Simulation summary

Formula  Space group  System  Theory  Remark  Result
diamond cubic Si  Fd-3m  Au on Si's site next to In on Si's site, charge +1, spin 1/2, about Cs symmetry, nucleus: Au with 3 Si at 2.40 to 2.43 Å and 1 In at 2.73 Å, part of the defect, 2.4 Å from the atom with the most spin  HSE06 hybrid DFT  transition-metal guests' couplings missed their lab check  ¹⁹⁷Au hyperfine A-tensor eigenvalue closest to zero -6.73 MHz; ¹⁹⁷Au principal hyperfine coupling constant of intermediate magnitude -51.1 MHz; largest-magnitude principal value of the ¹⁹⁷Au hyperfine tensor -58.7 MHz; core-polarisation part of the ¹⁹⁷Au Fermi-contact coupling -1.28 MHz
SiO₂ (amorphous, F coverage 4.1 nm⁻²)  -  etch step (*O)SiF3 + FNO(g) → *ONO + SiF4(g) (FNO breaking the last Si-O back bond; once the site has reacted with 2 HF), Si site with initial Si-F bond lengths of 1.56, 1.57 and 1.57 Å and Si-O of 1.60 Å, cleavage of the 1.60 Å bond, 1.45 nm² surface cell  r2SCAN+rVV10  one patch of a glass that a learned potential made; one site of one small amorphous model; the surface is metastable, as it has a lower form  ZPE correction to the activation energy from the adsorbed state 0.02 eV; zero-point vibrational energy (ZPVE) contribution to the transition state energy relative to isolated reactants 0.05 eV; ΔZPE_ads (before reaction) 0.03 eV; ZPVE term in ΔE_r (sep. reactants → sep. products) 0.01 eV
hydroxylated monoclinic HfO2(-111), with 2.3 terminal OH and 2.3 bridging OH per nm²  -  band of the bend of CH bonded to two C and Ru (mixed with the C-C stretch of CH bonded to two C and Ru; the highest in wavenumber of 6 such; 2 modes per cell) at the reacting site after the step O-H* + RuCp2 → O-Ru(C5H5)* + CpH, 1.3 nm² cell  DFT (PBEsol)  such values missed their lab check in r2SCAN+rVV10; the product may have lower forms  intensity-weighted ⟨ν̃_harm⟩ 1393 cm-1
N₂ on Rh(111) precovered with C5HF6O2 (hfac) at 1.3 per nm²  -  1.57 nm² cell, hfac: hexafluoroacetylacetonate  rev-vdW-DF2  -  shortest interfacial N–Rh bond, adsorbate N to surface Rh 1.94 angstrom; d(N–N) in the adsorbate 1.11 angstrom
amorphous In-Ga oxide (In:Ga = 1:1)  -  O atom (bonded to 2 In and 2 Ga; to 1 In and 2 Ga without the defect; 4.00 Å from the defect) at interstitial H (charge +1; as a hydroxyl; nearest metals Ga at 2.5 Å, In at 2.7 Å, In at 2.7 Å, Ga at 2.8 Å and In at 3.1 Å)  r2SCAN meta-GGA  not checked against measurements; a learned potential made the glass; without the cell's charged background, about 0.2 eV higher per unit of positive charge; with the core hole its sign may differ  O 1s XPS binding energy shift (initial-state approximation) referenced to the mean of all O sites in the defect-free film 0.29 eV; defect-induced initial-state shift in the O 1s binding energy of the same atom 0.01 eV
WN  Pm-3m  Pd on W's site  RPBE on r2SCAN geometries  not checked against measurements  solution energy of Pd relative to bulk Pd and bulk W 3.20 eV
reaction Ir(EtCp)(cod)* → Ir(cyclo[C(CHCH3)CHCHCHCH])(cod)* + H* on Ir(211) precovered with 5.5 H per nm²  -  1.82 nm² cell, cod: 1,5-cyclooctadiene  harmonic transition-state theory on RPBE//rev-vdW-DF2  an adsorbate's ring lies on the surface, and has nearly left its metal; may be too fast, as any rise to the separated fragments isn't counted; the reactant is unbound in this method, so this means little  log10 of the rate constant of the forward reaction in s⁻¹ at 200 °C 5.6; log10 of the rate constant of the forward reaction in s⁻¹ at 300 °C 6.9; log10 of the rate constant of the forward reaction in s⁻¹ at 400 °C 7.8
clean monoclinic ZrO₂(001)  -  ordered monolayer of the amine C4H11N (R-NH2 → RNH2*, R = butyl), surface density 3.73 molecules per nm², 1 in each cell  r2SCAN+rVV10 on rev-vdW-DF2 geometries  this kind of calculation missed its lab check; such changes were mostly too negative; the surface may rebuild to a lower form  WF shift vs. uncoated substrate (flat-band vacuum-level step) -2.37 eV
a Si vacancy with added 3 H near the interface of HfO2 on Si(001)  -  3.1 Å into the Si from interface 1, the upper (001) face of Si against HfO2  r2SCAN meta-GGA  one site in one model; includes a wider rearrangement of the stack; not checked against measurements  E_B (positive = exothermic binding) from 3 atomic H, same charge 0 on both sides of the reaction 8.78 eV; E_b relative to 3 isolated H atoms (E_b > 0 if bound), E_F at the conduction band minimum of Si 8.80 eV
gaseous GaMe(SH)  -  name: methyl(sulfanyl)gallium  binary-encounter-Bethe (BEB) theory on G0W0 levels//ωB97X-D3(BJ)  this method missed its lab check  peak total electron-impact ionisation cross-section 11.1 Å²
corundum (Al₂O₃)  -  substitutional vanadium impurity at the Al site, charge +1, spin 1/2, about C1 symmetry, nucleus: Al with 6 O at 1.83 to 2.00 Å, 2.83 Å from the atom with the most spin  DD-PBE0 on HSE06 geometries  the isotropic part lacks core polarization  a_iso(²⁷Al) 12.4 MHz; b(²⁷Al) = (A_∥ − A_iso)/2 1.15 MHz
otherwise hydrogen-terminated 4H-SiC(0001) surface with steps one bilayer high  -  reaction AlCl3(g) → AlCl2* + Cl* (dissociative adsorption) at two neighbouring atoms of a step's edge (bare C and bare C), in-plane supercell area 2.62 nm²  r2SCAN+rVV10  this method missed its lab check on barriers; a higher saddle may lie on the way; a spin crossing wasn't calculated; the saddle covers only a later part of the step; the saddle covers only part of the step  E_a,rev 0.10 eV
N_O defect near the interface between amorphous HfO₂ and the amorphous InGaZn₄O₇ beneath it  -  d_int = 6.7 Å (in a-InGaZn₄O₇, from interface #1)  r2SCAN meta-GGA  one site in one model; a metastable level in HSE06; the glass itself may hold the carrier; includes a wider rearrangement of the stack; an unsure charge correction; its depth differs with its charge; the same calculation in HSE06 missed its lab check  Fermi level above the amorphous InGaZn₄O₇ VBM at which charge states +5 and +4 have equal formation energy 1.01 eV
aqueous cleavage of the Si-O bond of Si-OH at a bridgehead of the cage Si(OSiH2O)3SiH (a cluster model of SiO2) by acid hydrolysis with H3O⁺  -  with 3 extra explicit water molecules and 1 M etchant, via an associative route  LC-ωPBE-D3(BJ)/SMD//B3LYP-D4  this method missed its lab check; probably too high, as the hydronium must stay beside the bond  ΔG‡ at 25 °C (maximum rise in G from the reactants or any prior minimum) 83.9 kJ mol⁻¹; log10 of the reaction rate per bond in 1/s from the Eyring equation at 25 °C with 1 M etchant -1.9
a shorted capacitor of wurtzite Al0.67Sc0.33N (0001) between Ti-ended TiN(111) electrodes  -  8 cation planes thick, ordered alloy with zigzag chains of the rarer cation, rock-salt TiN strained to fit the film, abrupt single-domain model, with W in place of the metal of the electrode's first plane at its top interface, polarized toward the top interface  PBEsol on r2SCAN+rVV10 geometries  the same calculation in HSE06 missed its lab check; the electrode is strained by up to 5.6%; an electrode reconstructed  Schottky barrier for electrons Φ_Bn (P away from the contact) 0.52 eV; E_C − E_F at the interface that the polarisation points towards 1.18 eV; Φ_p (P pointing away from the interface) 2.35 eV; E_F − E_V at the interface that the polarisation points towards 1.69 eV
amorphous In-Zn-O with In:Zn = 1:1  -  In atom (bonded to 6 O; 3.77 Å from the defect) at an O vacancy (charge +2; the missing O was bonded to 2 In and 2 Zn; nearest metals In at 2.1 Å, In at 2.2 Å, Zn at 2.4 Å, Zn at 2.7 Å and Zn at 3.3 Å)  r2SCAN meta-GGA  such values missed their lab check, which had only other elements; a learned potential made the glass  ¹¹⁵In quadrupolar coupling constant C_Q 317 MHz; electric field gradient asymmetry parameter 0.26
bare C54-TiSi2(001)  -  Mo atom (in Cl2MoO; bonded to O and 2 Cl, and to 2 Si and 2 Ti of the surface) of reacted MoOCl4 (split into Cl2Mo (on Si and Ti), O (on Si and Ti) and 2 × Cl (on Ti)), coverage 0.64 per nm²  PBEsol ΔSCF on r2SCAN+rVV10 geometries  its lab check passed, but had no case like this; the thin slab distorts; the surface is metastable, as it has a lower form; its calibration, in a metal, may not carry over; other products may be lower; less sure for a transition metal in a compound  Mo 3d5/2 core-level binding energy relative to E_F (calibrated against one experimental peak) 227.62 eV
a-InGaZnO (In:Ga:Zn = 1:4:1)  -  Ga atom (bonded to 4 O; 2.83 Å from the defect) at an O vacancy (charge +2; the missing O was bonded to 1 In, 1 Ga and 1 Zn; nearest metals Ga at 2.4 Å, Zn at 2.6 Å, In at 2.6 Å, Ga at 2.8 Å and Ga at 2.9 Å)  r2SCAN meta-GGA  such values missed their lab check; a learned potential made the glass  ⁷¹Ga NMR quadrupolar coupling parameter C_Q -11.1 MHz; electric field gradient asymmetry parameter 0.60
C  Fd-3m  Mg on C's site next to N on C's site, charge 0, Cs but nearly C3v symmetry, atom: the defect's N, with 3 C and 1 Mg as neighbours  r2SCAN meta-GGA  -  highest single-atom vibrational wavenumber with all other atoms frozen 969 cm-1; single-atom vibrational frequency along the axis of intermediate stiffness with all other atoms frozen 916 cm-1; lowest principal Einstein frequency of the atom with the rest of the lattice held fixed 897 cm-1
GaN  -  substitutional As impurity at the N site complexed with a substitutional Mn impurity at the Ga site (As_N–Mn_Ga), charge +1, spin 3/2, about Cs symmetry, nucleus: Ga with 4 N at 1.91 to 1.97 Å, 2.84 Å from the atom with the most spin, mean of 2 alike  HSE06 hybrid DFT  -  ⁶⁹Ga quadrupolar coupling constant C_Q -15.5 MHz; asymmetry parameter η 0.89; net unpaired spin inside the atomic Voronoi polyhedron 0.004 electrons; s-projected spin magnetization within the atom's PAW sphere 0.002 electrons; PAW-sphere p spin population of the atom 0.001 electrons; d-projected spin magnetization within the atom's PAW sphere 0.002 electrons
amorphous InGaZnO4 with 6.9 OH per nm²  -  etch step *Zn + *OH + HF(g) + NH3(g) → *Zn-F + H2O(g) + NH3(g) (HF turning OH into H2O, with NH3 as the proton's relay, with its F going to Zn), 1.16 nm² cell  r2SCAN+rVV10  not checked against measurements; a better way to the gas may need less; a higher saddle may lie on the way; one patch of a glass that a learned potential made; the saddle covers only a later part of the step; the surface is metastable, as it has a lower form  maximum energy climb along the path through desorption, from any state to a later one 2.10 eV
isolated Bi adatom on Ni(100)  -  -  transition-state theory on RPBE  the same calculation in r2SCAN+rVV10 missed its lab check on barriers  site-to-site jump frequency per path along the easiest direction at 25 °C 260 s⁻¹; site-to-site jump frequency per path along the easiest direction at 100 °C 24000 s⁻¹; site-to-site jump frequency per path along the easiest direction at 250 °C 4.2e+06 s⁻¹; site-to-site jump frequency per path along the easiest direction at 400 °C 7.4e+07 s⁻¹
an extra Rh atom in hydrogenated amorphous silicon carbonitride (SiCN:H) with 21% H  -  mean over cells' lowest sites  r2SCAN meta-GGA  not checked against measurements; the glass is a bond-switching model; the guest binds to a flaw of the glass in some cells  charge-state transition level (+3/+1) referenced to the VBM 0.09 eV; charge-state transition level (+1/−1) referenced to the VBM 0.90 eV
bare molybdenum (110) substrate  -  band of the symmetric Mo-N stretch of NH2 bonded to two Mo (one mode per cell) at the reacting site before the step NH2* → NH* + H* (earlier: NH2 is adsorbed alone), 1.1 nm² per periodic cell  DFT (PBEsol)  -  mean length of the bonds involved in the stretch 2.156 angstrom